DFT results

LDA predicts that polar orthorhombic (Pca21) Hf0.5Zr0.5O2 with Sr on 3.12% of the cation sites and compensating vacancies on 1.56% of the O sites ((001) film at -1% biaxial strain, one quasi-random Zr16Hf15SrO63 cell, single domain, axis 1 the long one and 3 along the polarization as counted from fluorite) (remark: not checked against measurements) has a stiffness tensor element c44 of 89 GPa, a stiffness tensor element c55 of 93 GPa and a stiffness tensor element c66 of 129 GPa.
ωB97M-V//r²SCAN+rVV10 gives the ligand transfer F* + GaCl3 → Cl* + GaFCl2, which hands Cl to a top Ga atom (originally bonded to 3 F and 2 O) on fluorine-passivated β-Ga2O3(010) with 11.6 fluorine atoms per nm² (A = 1.37 nm² per surface cell) (remark: r2SCAN+rVV10 missed its lab check on barriers; a higher saddle may lie on the way; a lower path may exist; the ligand ends on another atom; the surface is metastable, as it has a lower form) a maximum energy climb along the path through desorption, from any state to a later one of 1.90 eV.
B3LYP-D4/C-PCM with no outer waters gives Ge(H2SiO4)(OH)4²⁻ (aq) (trigonal bipyramidal, singlet, ligand bound by 1 O, protonated at O ×2; ligand, in any protonation state: silicate) a bond distance R(Ge–O) to the ligand of 1.902 Å, a shortest Ge–OH bond length of 1.822 Å and a longest Ge–O(hydroxide) bond length of 1.887 Å.
PBE0-D3(BJ)//ωB97X-D3(BJ) predicts that Cl-atom loss on electron ionization of gaseous NiCl2(C2H4) (products: NiCl(C2H4)⁺ + Cl + 2 e⁻) (remark: not checked against measurements) has a thermodynamic energy threshold E_thr at 0 K of 11.24 eV.
RPBE predicts that the platinum–vacancy pair moving on the aluminum sublattice in aluminum (Al) (path: the lowest for long-range travel) (remark: the same calculation in PBEsol missed its lab check) has a ΔV_m (> 0 if the migration barrier rises under compression) of 9.2 Å³, a dE_m/dε for in-plane biaxial strain, (111) plane (ε > 0 in tension, min. over orientations) of -58 meV/%, a rate of change of the diffusion barrier with equibiaxial tensile strain in the (111) plane, highest value over orientations of -36 meV/%, a minimum strain derivative of the migration barrier over orientations, uniaxial stress along [100] (tensile strain positive) of -32 meV/% and a largest (most positive) strain coefficient of the migration energy among orientations, under uniaxial tension along [100] of -3 meV/%.
rev-vdW-DF2//r²SCAN+rVV10 predicts that iPrOH adsorbed on fluorinated monoclinic HfO2(-111), with 18.3 F per nm² (molecularly adsorbed at 0.76 per nm²) (remark: not checked against measurements; the surface is metastable, as it has a lower form; a bond of the surface opens) has an adsorption energy (negative if bound) of -1.30 eV.
PBE0-D3(BJ)//ωB97X-D3(BJ) predicts that the gas-phase ligand exchange MoH2Cp2 + SiH2Cl2 → MoHCp2Cl + SiH3Cl (remark: not checked against measurements) has a singlet TS enthalpy relative to isolated reactants (T = 298 K) of 123.3 kJ mol⁻¹.
r²SCAN predicts that a-InGaZnO4 (cooled at 3 K/ps) with interstitial O (at a site where it rests at charge 0 as a peroxide ion, with O bonded to Ga at 2.06 Å, In at 2.37 Å, In at 2.44 Å, and O bonded to Ga at 1.86 Å, In at 2.44 Å, Fermi level at the conduction band minimum, against ½O2) (remark: a learned potential made the glass; not checked against measurements, and a related check on crystals missed; one site in one model; includes a lasting rearrangement of the glass) has a formation energy in charge state 0 of 0.64 eV.
r²SCAN gives GaAs (F-43m) with Si on 6.25% of the As sites (1.4×10²¹ cm⁻³) (periodic array of neutral dopants, at the undoped r2SCAN lattice, no spin-orbit coupling) (remark: not checked against measurements) a band velocity at the Fermi surface normalized to the undoped band's (corrected for the dopant array's band folding) of 1.02, a fraction of spectral weight remaining in the unfolded band at the Fermi surface (FS) of 83 %, a Si contribution to the band at the Fermi level of 7.7 % and a replaced-atom character of the undoped band at the Fermi surface of 4.5 %.
binary-encounter-Bethe (BEB) theory on Hartree-Fock orbitals with an ωB97M-V threshold gives gaseous Si(tBu)F2 (name: (tert-butyl)difluorosilicon) (remark: not checked against measurements) a total electron ionization cross section at 10 eV of 0.207 Å², a total electron ionization cross section at 12 eV of 0.443 Å², a total electron ionization cross section at 15 eV of 1.22 Å², a total electron ionization cross section at 20 eV of 3.86 Å², a total electron ionization cross section at 30 eV of 8.63 Å² and a total electron ionization cross section at 50 eV of 13.0 Å².
DD-RSH-CAM predicts that interstitial Si in HfZrO4 (P21) (an ordered alloy) (remark: a lower state may be missing; a charge may not be stable; this method missed its lab check) has a charge-state transition level (2+/+) referenced to the VBM of 5.00 eV, a charge-state transition level (2+/+) under the CBM of 1.74 eV, a charge-state transition level (+/0) referenced to the VBM of 5.05 eV and a charge-state transition level (+/0) under the CBM of 1.69 eV.
HISS gives a Si dangling bond (backed by three Si, a centre of the Pb family) with added H near the interface of SiO2 on Si(110) (0.8 Å into the Si from interface 2) (remark: one site in one model; a lower structure may be missing; the same calculation in HSE06 missed its lab check) a reaction energy ΔE for passivation with a reservoir of H2 molecules (Fermi level in the middle of the silicon band gap, negative when exothermic) of -1.16 eV.